{"formula": "Na4ZnSb2", "sg": "R-3m", "xc": "PET-MAD-S 1.6+D3(BJ) (machine-learned potential)", "C11 [GPa]": 37.12, "C12 [GPa]": 7.86, "C13 [GPa]": 5.39, "C33 [GPa]": 50.66, "C44 [GPa]": -4.09}
{"formula": "ZnCuSi2O6", "sg": "R3", "xc": "MACE-MPA-0 (machine-learned potential)", "C11 [GPa]": 361.7, "C12 [GPa]": 170.4, "C13 [GPa]": 94.52, "C33 [GPa]": 251.1, "C44 [GPa]": -1.81}
{"formula": "NbMoCo8Al2", "sg": "P3m1", "xc": "r²SCAN", "remark": "doubtful", "C11 [GPa]": 238.6, "C12 [GPa]": 162.7, "C13 [GPa]": 130.0, "C33 [GPa]": 293.3, "C44 [GPa]": -17.15}
{"formula": "KGaS2", "sg": "I-42d", "xc": "PET-OMAD-S (machine-learned potential)", "C11 [GPa]": 75.84, "C12 [GPa]": 27.28, "C13 [GPa]": 22.41, "C33 [GPa]": 25.32, "C44 [GPa]": 15.54}
{"formula": "LaInH6", "sg": "R-3m", "xc": "GGA-PBEsol", "remark": "doubtful: the cell is unstable against strain in DFT", "C11 [GPa]": 87.33, "C12 [GPa]": 65.41, "C13 [GPa]": 32.48, "C33 [GPa]": 80.48, "C44 [GPa]": 11.53}
{"formula": "CaPdMg6", "sg": "P4/mmm", "xc": "PET-OMAD-S (machine-learned potential)", "C11 [GPa]": 38.00, "C12 [GPa]": 41.43, "C13 [GPa]": 24.49, "C33 [GPa]": 55.26, "C44 [GPa]": 14.80}
{"formula": "Ba2Ag4Sn3Pb", "sg": "P-4m2", "xc": "PET-OMAD-S (machine-learned potential)", "C11 [GPa]": 79.62, "C12 [GPa]": 33.44, "C13 [GPa]": 45.38, "C33 [GPa]": 76.14, "C44 [GPa]": -14.92}
{"formula": "LaSb", "sg": "P4/mmm", "xc": "r²SCAN", "C11 [GPa]": 119.4, "C12 [GPa]": 26.21, "C13 [GPa]": 35.45, "C33 [GPa]": 94.43, "C44 [GPa]": -2.17}
{"formula": "ScWN3", "sg": "R3c", "xc": "r²SCAN", "remark": "doubtful: the cell is unstable against strain in DFT", "C11 [GPa]": 392.6, "C12 [GPa]": 186.2, "C13 [GPa]": 114.5, "C33 [GPa]": 260.5, "C44 [GPa]": 10.54}
{"formula": "VFe3", "sg": "Pm-3m", "xc": "MACE-MPA-0 (machine-learned potential)", "C11 [GPa]": 86.54, "C12 [GPa]": 103.8, "C44 [GPa]": 106.9}
{"formula": "PdSnF6", "sg": "R-3m", "xc": "r²SCAN", "remark": "doubtful: the cell is unstable against strain in DFT", "C11 [GPa]": 50.47, "C12 [GPa]": 90.39, "C13 [GPa]": 52.76, "C33 [GPa]": 147.8, "C44 [GPa]": 21.37}
{"formula": "Au3Cu", "sg": "I4/mmm", "xc": "SevenNet-0 (machine-learned potential)", "C11 [GPa]": 147.3, "C12 [GPa]": 148.3, "C13 [GPa]": 132.3, "C33 [GPa]": 159.7, "C44 [GPa]": 15.23}
{"formula": "TiMo2Ni", "sg": "R-3m", "xc": "PET-OMat-S (machine-learned potential)", "C11 [GPa]": 187.1, "C12 [GPa]": 209.7, "C13 [GPa]": 120.8, "C33 [GPa]": 294.3, "C44 [GPa]": -284.5}
{"formula": "TiRuCN", "sg": "R3m", "xc": "SevenNet-0 (machine-learned potential)", "C11 [GPa]": 346.4, "C12 [GPa]": 342.8, "C13 [GPa]": 208.2, "C33 [GPa]": 307.5, "C44 [GPa]": -429.4}
{"formula": "In2O2Te", "sg": "I4/mmm", "xc": "r²SCAN", "remark": "doubtful: the cell is unstable against strain in DFT", "C11 [GPa]": 147.0, "C12 [GPa]": 104.2, "C13 [GPa]": 38.96, "C33 [GPa]": 108.6, "C44 [GPa]": -33.47}
{"formula": "Al", "sg": "P6/mmm", "xc": "PET-OMat-S (machine-learned potential)", "C11 [GPa]": 86.47, "C12 [GPa]": 76.68, "C13 [GPa]": 39.74, "C33 [GPa]": 109.9, "C44 [GPa]": -14.22}